First-principles data

Q: What does DFT (LDA) give for the (100) surface of Mg2Ru2P (space group P4/mbm) (9.0 Å film)?
A: The near-Fermi-level density of states (DOS, window half-width ≈ 0.2 eV) is 0.511 states/eV per atom.

Task: estimate the hybrid DFT (HSE06) result for a (10-10) slab of Co5Fe6Ni (thickness ≈ 10 Å, indexed as {211} in the underlying cubic cell).
Answer: near-Fermi-level density of states (DOS, window half-width ≈ 0.2 eV) 0.168 states/eV per atom, spin polarization P close to the Fermi level 31.29 % and largest local spin magnetic moment μ_spin 3.410 Bohr magnetons